DFT results

Calculations on orthorhombic Ti₂Ru(001) [Cmcm, no. 63] (11.0 Å slab) with HISS yield a calculated VBM–CBM gap of 0.0 eV.
With HSE06+D3, we obtain for AsPN2F4 [Cm] a calculated VBM–CBM gap of 6.0 eV.
With HSE06, we obtain for Ca2LaRh [Cmcm] a calculated VBM–CBM gap of 0.0 eV.
With PBEsol, we obtain for tetragonal Cr₅Al(110) [P4/mmm, no. 123] (6.1 Å slab) (remark: doubtful) a calculated VBM–CBM gap of 0.0 eV.